Calculated properties

| Compound | System | Functional | Remark | Initial-state N 1s core-level shift (CLS) in binding energy vs. pristine bulk, mean over 2 atoms 3.2 Å from the defect centre [eV] | N 1s binding energy shift relative to defect-free bulk in the initial-state approximation (single atom 4.6 Å from the defect centre) [eV] | N 1s binding energy shift relative to defect-free bulk in the initial-state approximation (single atom 4.9 Å from the defect centre) [eV] |
|---|---|---|---|---|---|---|
| β-trisilicon tetranitride | vacancy on the Si sublattice, q = -2, N site (3 × Si, 1.73 Å) | r²SCAN | such values missed their lab check | -0.91 | -1.32 | -1.11 |